Calculated properties

## RuIr3 in Fmmm
PBEsol+DMFT results
maximum dynamically screened moment of a d shell in the paramagnetic state: 0.112 μ_B
maximum short-time (τ = 0) d-shell moment: 1.558 μ_B
ratio of the quasiparticle effective mass to the band mass: 1.059

## W4Rh in R-3m, on the lattice of Nb4Rh
PBEsol+DMFT results
maximum dynamically screened moment of a d shell in the paramagnetic state: 0.173 μ_B
maximum short-time (τ = 0) d-shell moment: 1.311 μ_B
ratio of the quasiparticle effective mass to the band mass: 1.064

## LaHfNi2 in Amm2
PBEsol+DMFT results
maximum dynamically screened moment of a d shell in the paramagnetic state: 0.039 μ_B
maximum short-time (τ = 0) d-shell moment: 1.033 μ_B
ratio of the quasiparticle effective mass to the band mass: 1.093

## Rh2ZnIn in P4/mmm
PBEsol+DMFT results
maximum dynamically screened moment of a d shell in the paramagnetic state: 0.037 μ_B
maximum short-time (τ = 0) d-shell moment: 1.110 μ_B
ratio of the quasiparticle effective mass to the band mass: 1.146